Computed values

r2SCAN gives orthorhombic Ca2I7In3 (Immm) an electrons' least distance to the next band, among the states near their edge of 0.72 eV, a holes' least distance to the next band, among the states near their edge of 0.67 eV and a mean hole mass within the layers in r2SCAN of 0.40 mₑ. r2SCAN gives rhombohedral Ca3I6Sb2 (R-3m) an electrons' least distance to the next band, among the states near their edge of 1.17 eV, a holes' least distance to the next band, among the states near their edge of 0.84 eV and a mean hole mass within the layers in r2SCAN of 1.75 mₑ. r2SCAN gives monoclinic O23Si12 (C2) an electrons' least distance to the next band, among the states near their edge of 0.19 eV, a holes' least distance to the next band, among the states near their edge of 1.57 eV, a distance from the electrons' edge to the other spin's of 0.00 eV, a distance from the holes' edge to the other spin's of 0.00 eV, a mean mass of the heavier carrier of 0.95 mₑ and a ratio of the heavier carrier's mean mass to the lighter one's of 1.10. r2SCAN predicts that trigonal AsGeMoTe2 (P-3m1) has an electrons' least distance to the next band, among the states near their edge of 0.00 eV, a holes' least distance to the next band, among the states near their edge of 0.14 eV and a mean hole mass within the layers in r2SCAN of 1.36 mₑ. r2SCAN+rVV10 predicts that tetragonal AsI4LaLi4 (I4/mmm) has an electrons' least distance to the next band, among the states near their edge of 0.24 eV, a holes' least distance to the next band, among the states near their edge of 0.00 eV, a distance from the electrons' edge to the other spin's of 0.00 eV, a distance from the holes' edge to the other spin's of 0.00 eV and a mean electron mass within the layers of 0.16 mₑ. r2SCAN gives Ca2InTa3O10 (P4/mmm) an electrons' least distance to the next band, among the states near their edge of 0.24 eV, a holes' least distance to the next band, among the states near their edge of 0.58 eV, a distance from the electrons' edge to the other spin's of 0.00 eV and a distance from the holes' edge to the other spin's of 0.00 eV.